compound; functional; shortest Cl–Mo bond length between adsorbate and surface [Å]; shortest B–Mo bond length between adsorbate and surface [Å]; shortest H–Mo bond length between adsorbate and surface [Å]; d_max(Cl-B) within the adsorbate [Å]; adsorbate B–H bond length [Å]
BHCl₂ adsorbate on Mo(111); rev-vdW-DF2; 2.52; 2.26; 2.04; 1.96; 1.27